{"formula": "Si (001) (2×1 phase, H-capped elsewhere)", "case": "band of the antisymmetric Si-H stretch of SiH2 bonded to two Si (one mode per cell) at the reacting site after the step Si2H6(g) → Si2H5* + H* (at the two atoms of one dimer (bare Si and bare Si)), 2.4 nm² cell", "xc": "DFT (PBEsol)", "remark": "not checked against measurements; the product may have lower forms", "infrared band strength per cell for out-of-plane polarisation [km/mol]": 7.7}